Simulation summary

formula & space group & theory & remark & result & expt. \\
\hline
orthorhombic BaGdCuTeSe2 & Cmcm & r2SCAN+rVV10 & - & Gd-projected spin moment magnitude from a calculation with spin-orbit coupling 6.96 μB & - \\
KCuScS3 & P21/m & r²SCAN & - & bulk resistivity times mean free path along the axis where the product is largest 157 ×10⁻¹⁶ Ω m² & - \\
monoclinic ordered Ba0.5Sr0.5AmO3 & P21/m & r²SCAN & - & effective hole mass along a direction 15° from the a axis 1.6 mₑ; effective mass of holes at 15° to the ab-plane normal 4.4 mₑ & - \\
ZrTi2H4 & Fd-3m & r²SCAN & metallic, and in good metals electrons carry most of the heat & Pugh's ratio B/G 1.88; longitudinal speed of sound 7.08 km s⁻¹; S-wave velocity VS 3.95 km s⁻¹; average sound velocity 4.40 km s⁻¹; TD 616 K; theoretical minimum κL 1.8 W m-1 K-1 & - \\
orthorhombic LaYAu & Amm2 & r²SCAN & - & reflectance at a wavelength of 450 nm 51 %; reflectance at a wavelength of 550 nm 57 %; reflectance at a wavelength of 633 nm 59 %; reflectance at a wavelength of 650 nm 59 % & - \\
RbCdBr2F & P21/m & r2SCAN+rVV10 & - & principal EFG component Vzz at the F site 6.67 ×10²¹ V/m²; EFG asymmetry parameter η at the F site 0.19 & - \\
monoclinic Li4PbNiO6 & C2 & r2SCAN+U & - & electron effective mass 1.70 mₑ & - \\
NiRu2Al3 & Cmmm & r²SCAN & - & formation energy per atom -0.8 eV/atom & - \\
monoclinic NaTl3Np2S6 & C2/m & r2SCAN+rVV10 & - & electron mass parallel to the a-axis 6.0 mₑ; me* (⊥ ab) 12 mₑ; electron effective mass along b 15 mₑ & - \\
NbMnGaC & P-3m1 & r²SCAN & - & d ln μ/d ln V of the magnetic moment μ 1.05; bulk modulus 165 GPa & - \\
monoclinic Hf3ZrO & Cm & r²SCAN & - & n(Hf 5d) per atom summed over filled states 2.8; centre of gravity of the occupied Hf 5d states with respect to the Fermi energy -1.91 eV; n(Zr 4d) per atom summed over filled states 3.0; centre of gravity of the occupied Zr 4d states with respect to the Fermi energy -1.66 eV; n(O 2p) per atom summed over filled states 4.8; centre of gravity of the occupied O 2p states with respect to the Fermi energy -7.60 eV & - \\
rhombohedral Er7IrI12 & R-3 & r2SCAN+rVV10 & - & electron effective mass 2.20 mₑ & - \\
orthorhombic LiNH2SO3 & Pca21 & r2SCAN shifted to the HSE06 gap & - & real part of the refractive index for E ∥ a at 589 nm 1.54; RI at 589 nm (along b) 1.55; refractive index nc at 589 nm 1.54 & LiNH2SO3 (phase not stated): refractive index 1.507 (at 589 nm, middle principal value) \\
monoclinic Nd5Tc2O12 & C2/m & r²SCAN & 4f levels left out & energy above the ground-state hull 0.0 meV atom⁻¹; density ρ 6.70 g/cm³; total mag. moment w/o 4f contribution 0.00 μB per formula unit & - \\
cubic ScMgIrSn & F-43m & r²SCAN & - & average QTAIM atomic volume of Sc 11.2 Å3; average QTAIM atomic volume of Mg 5.8 Å3; average QTAIM atomic volume of Ir 29.6 Å3; average QTAIM atomic volume of Sn 24.0 Å3 & - \\
Rb2Ag3Cl5 & C2/m & r2SCAN+rVV10 & - & electron effective mass along b 0.41 mₑ; electron effective mass m* along a direction tilted 14° from the reciprocal axis a* 0.46 mₑ; electron effective mass in a direction tilted 14 degrees from the c axis 0.54 mₑ & - \\